Calculated properties

Q: What does PET-MAD-S 1.6 (machine-learned potential) give for Zr2V3Ir (space group R-3m)?
A: The bulk modulus is 136 GPa.

Task: estimate the HISS result for Au$_2$Sr$_2$Sb (space group Immm).
Answer: bulk modulus 50 GPa

Task: estimate the GGA-PBEsol result for ordered Na$_{0.5}$Li$_{0.5}$O (space group Cm).
Answer: bulk modulus 61 GPa

Task: estimate the PET-OMAD-S (machine-learned potential) result for Al$_2$GaIn$_2$As$_5$ (space group Imm2).
Answer: bulk modulus 61 GPa

Task: estimate the EAM (force field) result for AgPdZrMg (space group F$\bar{4}$3m).
Answer: bulk modulus 121 GPa

Task: estimate the GGA-PBEsol result for ordered Ta$_{1.5}$Nb$_{0.5}$Ru (space group Amm2).
Answer: bulk modulus 248 GPa

Task: estimate the GGA-PBEsol result for PtLa$_2$Se (space group P6$_3$/mmc).
Answer: bulk modulus 71 GPa

Q: What does PET-OMat-S (machine-learned potential) give for HgMg2ZnTe4 (space group Pmm2)?
A: The bulk modulus is 36 GPa.

Task: estimate the r²SCAN result for Mo$_5$Ta (space group C2/m).
Answer: bulk modulus 263 GPa

Task: estimate the GGA-PBEsol result for BiLaK$_2$Se$_4$ (space group P2/m).
Answer: bulk modulus 35 GPa

Q: What does PET-OMAD-S (machine-learned potential) give for Li$_2$RuZr$_3$ (space group P4/mmm)?
A: The bulk modulus is 79 GPa.

Q: What does r²SCAN give for Zr4NbGa3 (space group I4/mcm)?
A: The bulk modulus is 124 GPa.

Q: What does PET-OMat-S (machine-learned potential) give for L12 SnNi3 (space group Pm-3m)?
A: The bulk modulus is 163 GPa.

Task: estimate the PET-OMat-S (machine-learned potential) result for NbMn4P2 (space group P42/mnm).
Answer: bulk modulus 207 GPa

Q: What does r²SCAN give for Cd4S2TeSe (space group I-4)?
A: The bulk modulus is 53 GPa.

Q: What does r²SCAN give for γ-Ge$_3$N$_4$?
A: The bulk modulus is 249 GPa.
Measurements on it find a bulk modulus of 296 GPa (γ).

Task: estimate the GGA-PBEsol result for LaAlS3 (space group R-3c) (remark: doubtful: the cell is unstable against strain in DFT).
Answer: bulk modulus 88 GPa

Task: estimate the GGA-PBEsol result for Ga$_2$MgS$_2$Te$_2$ (space group P1).
Answer: bulk modulus 33 GPa

Task: estimate the r²SCAN result for Cs4IrS4 (space group C2/m) (remark: not the ground state).
Answer: bulk modulus 16 GPa

Task: estimate the r²SCAN result for Ni$_2$CoV$_2$Si$_4$ (space group I4mm).
Answer: bulk modulus 182 GPa

Task: estimate the GGA-PBEsol result for V4C2PS (space group P-6m2).
Answer: bulk modulus 233 GPa

Q: What does PET-MAD-S 1.6 (machine-learned potential) give for Zn$_3$Ag$_4$ (space group P6/mmm)?
A: The bulk modulus is 82 GPa.

Q: What does GGA-PBEsol give for MoNb$_5$ (space group P4/mmm)?
A: The bulk modulus is 196 GPa.

Task: estimate the r²SCAN result for Ag$_2$MgSiS$_4$ (space group I$\bar{4}$2m).
Answer: bulk modulus 64 GPa